Calculations on a Zn atom (with a share of the trapped electrons; neighbours O at 1.96, 2.04 and 2.10 Å; nearest metal Ga at 2.44 Å; 3.69 Å from the defect) at interstitial H (charge -1; as a hydroxyl; nearest metals Ga at 2.4 Å, Zn at 2.5 Å, Zn at 2.5 Å, Zn at 2.7 Å and Zn at 2.7 Å) in a-GaZnO (Ga:Zn = 1:2) with HSE06 on r2SCAN geometries (remark: such values missed their lab check; a learned potential made the glass; metals trap two of the electrons, and in HSE06 such forms are almost never as stable as charge +1; includes a lasting rearrangement of the glass) yield an electric quadrupole interaction constant C_Q(⁶⁷Zn) of -19.5 MHz and an EFG tensor asymmetry of 0.20.